r2SCAN+SOC predicts that RbIF [I4/mmm, #139] has a computed energy band gap of 1.5 eV.

WC gives the (0001) surface of TiW3 [R-3m] (5.5 Å film) a computed energy band gap of 0.0 eV.

r2SCAN gives the (10-10) surface of tantalum carbide (Ta2C) [P-31m, #162] (7.8 Å thick film) a computed energy band gap of 0.0 eV. In the lab, bulk Ta2C (hexagonal L'3 type, P63/mmc) shows a band gap of 0 eV (a metal, no gap).

HISS predicts that the Ti-Fe-Zn compound Ti4FeZn [P4/mmm, #123] has a computed energy band gap of 0.0 eV.